Computed values

## gaseous InClI2, name: chlorodiiodoindium
binary-encounter-Bethe (BEB) theory on Hartree-Fock orbitals with an ωB97M-V threshold results
remark: this method missed its lab check
maximum total electron-impact ionization cross section: 16.4 Å²

## gaseous As(SiH3)2, name: bis(silyl)arsenic
binary-encounter-Bethe (BEB) theory on Hartree-Fock orbitals with an ωB97M-V threshold results
remark: this method missed its lab check
maximum total electron-impact ionization cross section: 13.0 Å²